Computed values

compound & space group & theory & result \\
\hline
LiAg$_{3}$Br$_{4}$ & I$\bar{4}$2m & r²SCAN+rVV10 & Li–Br nearest-neighbor distance 2.50 Å; Ag–Br nearest-neighbor distance 2.68 Å \\
MgNiZn$_{11}$ & C2/m & r2SCAN & average atomic basin volume of magnesium from Bader analysis 6.8 Å³; average atomic basin volume of nickel from Bader analysis 14.0 Å³; average atomic basin volume of zinc from Bader analysis 15.2 Å³ \\